Calculations on In4PAsSb2 in #38 with r2SCAN meta-GGA yield a bulk modulus B_0 of 51 GPa.